Calculated properties

With DD-PBE0 on HSE06 geometries, we obtain for the Ga-vacancy pair (Ga_Mg–Vac_Mg) in MgO [Fm-3m] (charge +1, spin 1, about C2v symmetry, nucleus: Mg with 6 O at 2.06 to 2.14 Å, 2.14 Å from the atom with the most spin, mean of 4 alike) (remark: the isotropic part lacks core polarization) an isotropic ²⁵Mg hyperfine coupling a of 1.02 MHz and an axial ²⁵Mg hyperfine coupling b (A∥ = a + 2b) of -0.12 MHz.